Simulation summary

formula & symmetry & case & method & remark & photon energy at α = 1 × 10⁴ cm⁻¹ [eV] \\
\hline
LaTcO5 & Cmcm & - & r2SCAN with independent particles and HSE06's gap, where absorption reaches 1 per μm & by direct transitions alone, 0.19 eV above the indirect gap & 3.15 \\
Mg13ZnSe14 & P3m1 & gap: G0W0, wavelength: 589, thickness: 500 & r2SCAN with independent particles and G0W0's gap, where absorption reaches 1 per μm & by direct transitions alone, 1.04 eV above the indirect gap & 2.86 \\